DFT results

1. In0.1875Ga0.8125Sb/In0.1875Al0.8125Sb on GaSb(001): HSE06 + spin-orbit coupling band offset CBM(In0.1875Al0.8125Sb) − CBM(In0.1875Ga0.8125Sb) 0.516 eV, band offset VBM(In0.1875Ga0.8125Sb) − VBM(In0.1875Al0.8125Sb) 0.366 eV, computed energy gap of In0.1875Ga0.8125Sb 0.425 eV, computed energy gap of In0.1875Al0.8125Sb 1.31 eV
2. rhombohedral Sn3In3Cd2O12 in R3, no. 146: r²SCAN atomic volume 13.0 A^3/atom
3. Si1−xGex (x = 0.6875)/Si1−xGex (x = 0.25) (substrate: Si0.75Ge0.25(001)): HSE06 + spin-orbit coupling band offset CBM(Si0.75Ge0.25) − CBM(Si0.3125Ge0.6875) -0.201 eV, band offset VBM(Si0.3125Ge0.6875) − VBM(Si0.75Ge0.25) 0.450 eV, computed energy gap of Si0.3125Ge0.6875 0.771 eV, computed energy gap of Si0.75Ge0.25 1.02 eV
4. TaSi2/BP(110) contact: r²SCAN interface energy 2.25 J m-2
5. trigonal Ti5Sc2B8C3 in P-3m1, no. 164, partner: Cu(001): r2SCAN+rVV10 adhesion energy per unit area on Cu(001) calculated with r2SCAN+rVV10 4.10 J m-2
6. HfSi2/GaP(001) contact: r2SCAN with HSE06 band edges (remark: this method failed a lab check: a barrier's change between two contacts on one III–V crystal; this method failed a lab check: a barrier's change between two nitrides or other such compounds on Si or Ge) barrier height ΦBn 1.20 eV, barrier height ΦBp 1.04 eV
7. tetragonal ZrO2(100) on a CuGaS2(110) substrate: r2SCAN+rVV10 with HSE06 band edges band offset VBM(ZrO2) − VBM(CuGaS2) -2.85 eV, band offset CBM(ZrO2) − CBM(CuGaS2) 0.664 eV
8. tetragonal BaTiO3(100)/Rb2HgO2(001): r2SCAN+rVV10 work of interfacial separation 1.71 J m-2, minimum interfacial distance 2.10 angstrom, interface dipole potential step ΔV 4.63 eV